{"formula": "U4Al13", "sg": "Im-3m, no. 229", "xc": "PBE", "max. atomic moment [μ_B]": 2.15, "μ_0M_s [T]": 0.00, "absolute value of the spin polarization at E_F [%]": 0.0, "energy by which FM order is favored over the best competing order [meV per magnetic atom]": -114.2}